Simulation summary

formula  symmetry  case  theory  remark  result
corundum-type Ti₂O₃  R3̄c, No. 167  -  revPBE  doubtful  average DOS within approximately ±0.4 eV of the Fermi level 0.467 states/eV per atom
TiSSe  -  nanosheet  DFT (PBEsol)  -  average DOS within approximately ±0.4 eV of the Fermi level 0.259 states/eV per atom
LaIr3B2  P6/mmm  -  DFT (PBEsol)  -  average DOS within approximately ±0.4 eV of the Fermi level 0.378 states/eV per atom; highest Γ-point phonon frequency of the simulation cell 690.7 cm-1
KBa2Nb3O9  P-3m1  W substituting for Nb (site 2 of 2), 11.1% W  DFT (PBEsol)  -  average DOS within approximately ±0.4 eV of the Fermi level 0.213 states/eV per atom
TaSeTe  R3m, No. 160  bismuth dopant on a selenium site (Bi_Se), dopant: Bi, 25%  r2SCAN+rVV10  -  average DOS within approximately ±0.4 eV of the Fermi level 0.653 states/eV per atom
Al₅W  P6₃22, No. 182  silicon dopant on an aluminum site (Si_Al) (site 2 of 3), substituted fraction x = 1/30  DFT (PBE)  -  average DOS within approximately ±0.4 eV of the Fermi level 0.213 states/eV per atom
fluorite-type CoSi2  Fm-3m  neutral Co interstitial, 24-atom cell  DFT (PBE)  -  average DOS within approximately ±0.4 eV of the Fermi level 0.355 states/eV per atom
Ir  -  -  r2SCAN+rVV10  -  average DOS within approximately ±0.4 eV of the Fermi level 0.874 states/eV per atom
VHfLi₂O₄  P4/mmm, No. 123  silver dopant on a lithium site (Ag_Li), dopant: Ag, 12.5%  DFT (PBEsol)  -  average DOS within approximately ±0.4 eV of the Fermi level 0.260 states/eV per atom; spin polarization ratio near the Fermi energy 50.40 %; cell spin magnetic moment 8.103 μ_B; maximum spin magnetic moment on a single atom 1.827 μ_B
post-perovskite IrCaO₃  -  neutral interstitial boron atom (Bᵢ), cell size N_atoms = 30  DFT (r2SCAN)  -  average DOS within approximately ±0.4 eV of the Fermi level 0.302 states/eV per atom; spin polarization ratio near the Fermi energy -19.53 %; maximum spin magnetic moment on a single atom 0.168 μ_B
ordered Sn₀.₂₅Si₀.₂₅Ge₀.₅  R3m, No. 160  neutral tin monovacancy (V_Sn) (site 1 of 2), cell size N_atoms = 32  DFT (r2SCAN)  -  average DOS within approximately ±0.4 eV of the Fermi level 0.218 states/eV per atom
AlCuSiSe₄  C2, No. 5  -  DFT (PBEsol)  doubtful  average DOS within approximately ±0.4 eV of the Fermi level 0.285 states/eV per atom
W₃NbSe₂S₂Te₄  Pm, No. 6  -  optB88-vdW  doubtful  average DOS within approximately ±0.4 eV of the Fermi level 0.300 states/eV per atom
Pt₄Ni₂Ge₃  Amm2, No. 38  -  DFT (PBE)  -  average DOS within approximately ±0.4 eV of the Fermi level 0.332 states/eV per atom
Sn₃TiS₄Te₃Se  Cm, No. 8  -  DFT (PBEsol)  -  average DOS within approximately ±0.4 eV of the Fermi level 0.365 states/eV per atom; TiSn₃S₄Te₄–TiSn₃S₄Se₄ mixing energy (C2/m endmembers as reference) 6.905 meV/atom
TaN  P3̄m1, No. 164  neutral interstitial hydrogen atom (Hᵢ), cell size N_atoms = 36  WC  -  average DOS within approximately ±0.4 eV of the Fermi level 0.255 states/eV per atom
NbTaAsP  Imm2, No. 44  neutral arsenic monovacancy (V_As), cell size N_atoms = 36  DFT (PBEsol)  -  average DOS within approximately ±0.4 eV of the Fermi level 0.330 states/eV per atom
cubic Laves phase Zn₂Hf  -  copper dopant on a zinc site (Cu_Zn), dopant: Cu, 25%  DFT (PBEsol)  -  average DOS within approximately ±0.4 eV of the Fermi level 0.975 states/eV per atom
Nb₂C  P3̄m1, No. 164  nitrogen dopant on a carbon site (N_C), -1% equibiaxial strain parallel to (0001), N doping level 11.1%  DFT (PBEsol)  -  average DOS within approximately ±0.4 eV of the Fermi level 0.464 states/eV per atom
AgO  P4₂/mmc, No. 131  neutral interstitial hydrogen atom (Hᵢ), cell size N_atoms = 32  DFT (r2SCAN)  -  average DOS within approximately ±0.4 eV of the Fermi level 0.445 states/eV per atom
ordered Sn₀.₅Ge₀.₅Se₂  P3̄m1, No. 164  neutral germanium monovacancy (V_Ge), cell size N_atoms = 36  PBE+D3(BJ)  -  average DOS within approximately ±0.4 eV of the Fermi level 0.274 states/eV per atom
ordered Ga₀.₅Al₀.₅Bi  P3m1, No. 156  neutral bismuth antisite on the gallium site (Bi_Ga), cell size N_atoms = 36  DFT (r2SCAN)  -  average DOS within approximately ±0.4 eV of the Fermi level 0.101 states/eV per atom
Hf2TaSi9C12  P31m  -  DFT (PBEsol)  doubtful  average DOS within approximately ±0.4 eV of the Fermi level 0.161 states/eV per atom
GaIn₃Br₃  Pm3̄m, No. 221  -  AM05  doubtful  average DOS within approximately ±0.4 eV of the Fermi level 0.293 states/eV per atom